Computed values

Cr₄GaAuS₈ (F4̄3m, no. 216), for T = 600 K by r2SCAN meta-GGA => upper cut-off frequency enclosing 50% of the integrated spectral thermal conductivity κ(ω) 80 cm-1, upper cut-off frequency enclosing 90% of the integrated spectral thermal conductivity κ(ω) 194 cm-1
CrCoS₂ (P4̄m2, no. 115), for T = 600 K by r2SCAN+rVV10 => upper cut-off frequency enclosing 50% of the integrated spectral thermal conductivity κ(ω) 55 cm-1, upper cut-off frequency enclosing 90% of the integrated spectral thermal conductivity κ(ω) 132 cm-1
NbRuSr₂O₆ (I4/m, no. 87), for T = 300 K by r2SCAN meta-GGA => upper cut-off frequency enclosing 50% of the integrated spectral thermal conductivity κ(ω) 93 cm-1, upper cut-off frequency enclosing 90% of the integrated spectral thermal conductivity κ(ω) 302 cm-1
Sr4NiO6 (R-3c), at 300 K by r2SCAN+U => upper cut-off frequency enclosing 50% of the integrated spectral thermal conductivity κ(ω) 60 cm-1, upper cut-off frequency enclosing 90% of the integrated spectral thermal conductivity κ(ω) 191 cm-1
CaBa₂P₂ (P2₁/c, no. 14), for T = 600 K by r2SCAN+rVV10 => upper cut-off frequency enclosing 50% of the integrated spectral thermal conductivity κ(ω) 30 cm-1, upper cut-off frequency enclosing 90% of the integrated spectral thermal conductivity κ(ω) 174 cm-1
Na4BiIn3S8 (R-3m), at 300 K by r2SCAN meta-GGA => upper cut-off frequency enclosing 50% of the integrated spectral thermal conductivity κ(ω) 41 cm-1, upper cut-off frequency enclosing 90% of the integrated spectral thermal conductivity κ(ω) 140 cm-1
RuGd₃O₇ (Cmc2₁, no. 36), for T = 300 K by r2SCAN meta-GGA => upper cut-off frequency enclosing 50% of the integrated spectral thermal conductivity κ(ω) 51 cm-1, upper cut-off frequency enclosing 90% of the integrated spectral thermal conductivity κ(ω) 274 cm-1
InSbTe₂ (R3m, no. 160), for T = 300 K by r2SCAN+rVV10 => upper cut-off frequency enclosing 50% of the integrated spectral thermal conductivity κ(ω) 32 cm-1, upper cut-off frequency enclosing 90% of the integrated spectral thermal conductivity κ(ω) 106 cm-1